B2 MgSc (Pm-3m), +0.8% uniaxial strain along [110] by PBEsol → volume 22.6 Å³ per atom